Simulation summary

formula & space group & system & method & remark & result \\
\hline
amorphous oxide with a metal composition of In:Ga:Zn = 1:1:4 & - & Zn atom (bonded to 4 O at 1.93 to 1.99 Å), pristine, quenched model 2 & r2SCAN & such values missed their lab check; a learned potential made the glass & ⁶⁷Zn NMR quadrupolar coupling parameter C_Q 10.0 MHz; asymmetry parameter of the nuclear quadrupole interaction 0.82 \\
cubic Al & Fm-3m & Cu_Al + B_i defect complex, supercell with 108 lattice sites & PBEsol on rescaled r2SCAN geometries & not checked against measurements; takes r2SCAN's k-mesh correction, which is too large for this functional; may not be converged with the k-mesh; only an order of magnitude, with no vibrational entropy & equilibrium log₁₀[c_pair/(c1 c2)] in dilute solution at 100 °C (c1 and c2 for unpaired atoms, all concentrations per host atom) 2.1; equilibrium log₁₀[c_pair/(c1 c2)] in dilute solution at 400 °C (c1 and c2 for unpaired atoms, all concentrations per host atom) 1.9 \\
amorphous SiO2 with 4.1 OH per 100 Å² of surface & - & reaction O-H* + Ru(EtCp)2 → O-Ru(EtCp)* + EtCpH (Ru(EtCp)2 = bis(ethylcyclopentadienyl)ruthenium) at a full inhibitor layer of pivalic acid (bound by tBuCOOH + OH* → C5H9O2* + H2O; 2.8 per nm²), less one molecule per cell,, in-plane cell area 1.45 nm², pressure of the gas 10 Pa & transition-state theory on rev-vdW-DF2//r2SCAN+rVV10 & not checked against measurements; one patch of a glass that a learned potential made; the separated products may be too high; the slab has a lower form; with estimated vibrations & Ea for desorption of the gaseous product (Arrhenius, 250 °C) 1.20 eV; log10 of the desorption rate constant of the gaseous product in s⁻¹ at 250 °C 6.2 \\
reaction NbH3Cp2(g) + 2 Si2H6(g) → NbSi2(s) + 2 cyclo[CH(SiH3)CHCHCHCH](g) + 9/2 H2(g) & - & - & CCSD(T) with measured sublimation enthalpies and rev-vdW-DF2's formation energy of the solid & - & enthalpy change of the reaction at 298 K -1.40 eV \\
CH4 adsorbed on a free sheet of graphene & - & coverage 0.77 per nm², intact & r2SCAN+rVV10 & - & adsorption energy (negative if bound) -0.13 eV \\
the gas-phase dissociation HfF4(OH2) → HfF4 + H2O & - & - & ωB97M-V//ωB97X-D3(BJ) & not checked against measurements & ΔE_diss(0 K) 0.75 eV \\
t-HfO2 (space group P42/nmc) co-doped with 6.25% La and 3.12% Si on cation sites plus 1.56% compensating V_O per O site & - & zero external stress, random alloy modelled by one Hf29La2SiO63 SQS & r2SCAN & the same calculation in r2SCAN+rVV10 missed its lab check; the tetragonal cell is distorted, and is tetragonal only on average; the cell is held, and may deform if free; linear only in small fields; functionals disagree widely & one third of the trace of the static dielectric tensor at fixed strain 37.1; smallest principal component of the clamped static dielectric tensor 22.4; intermediate principal clamped static permittivity ε^S 36.6; largest principal low-frequency dielectric constant, clamped (fixed strain) 52.4 \\
gaseous MoSF2 & - & name: difluorosulfidomolybdenum & ωB97X-D3(BJ) & - & Mo–S distance 2.074 Å; distance from the molybdenum centre to a ligand fluorine atom 1.864 Å; ∠F–Mo–F 119 degrees; fluorine–molybdenum–sulfur angle 120 degrees \\